With DFT-PBEsol, we obtain for Sr4Ni4Sn2SiGe5 [Cm] an average volume per atom of 20.2 A^3/atom.

Calculations on Pu2O2ICl [P4mm] with DFT-PBEsol yield an average volume per atom of 20.2 A^3/atom.

Calculations on TiNb2CN2 [I4/mmm] with DFT-PBEsol yield an average volume per atom of 10.4 A^3/atom.

Calculations on Rh2NiInB [P4/mmm] with DFT (r2SCAN) yield an average volume per atom of 13.1 A^3/atom.